{"compound": "Ag3CaIn2", "space_group": "C2/m", "method": "DFT-r2SCAN", "bulk modulus [GPa]": 64}
{"compound": "Dy2Ni2Hg", "space_group": "Cmmm", "method": "DFT-r2SCAN", "energy of formation [eV per atom]": -0.5}